| Compound | Symmetry | System | Theory | Remark | Result |
|---|---|---|---|---|---|
| CH3 adlayer on the Hf/N-terminated HfN(100) surface | - | surface cell area 1.03 nm² | r2SCAN+rVV10//rev-vdW-DF2 | not checked against measurements | coverage-averaged adsorption energy at 1.0/nm², per adsorbate, negative when stable -2.57 eV; coverage-averaged adsorption energy at 2.9/nm², per adsorbate, negative when stable -2.57 eV; coverage-averaged adsorption energy at 4.9/nm², per adsorbate, negative when stable -2.56 eV; coverage-averaged adsorption energy at 5.8/nm², per adsorbate, negative when stable -2.50 eV; coverage-averaged adsorption energy at 7.8/nm², per adsorbate, negative when stable -2.40 eV; coverage-averaged adsorption energy at 8.8/nm², per adsorbate, negative when stable -2.33 eV |
| an O vacancy near the interface of orthorhombic Hf0.5Zr0.5O2(100) on amorphous SiO2 | - | 5.0 Å into the amorphous SiO2 from interface 1, total charge 0, reaction: Si-Si + a free H atom → Si• + H-Si, or a bridge of H | HISS + transition-state theory with a kT/h prefactor | one path at one site in one model; may include a change elsewhere in the stack; not checked against measurements | log10 of the ZPE-corrected reverse rate constant in s⁻¹ at 125 °C -2.3; log10 of the ZPE-corrected reverse rate constant in s⁻¹ at 400 °C 4.2 |
| gaseous Mo(MeCp)(CO)2(NO)⁺ | - | doublet, cation of: dicarbonyl(methylcyclopentadienyl)(nitrosyl)molybdenum | ωB97X-D3(BJ) | - | zero-point energy correction 3.758 eV |
| Fe | Im-3m | C trapped at a vacancy, ferromagnetic, C next to 5 Fe | PBEsol on rescaled RPBE geometries | not checked against measurements | vacancy trapping energy of interstitial carbon neglecting zero-point energy (positive when trapping is favorable) 1.01 eV; C–vacancy binding energy (relative to interstitial C, positive for attraction, including RPBE zero-point energy) 1.03 eV |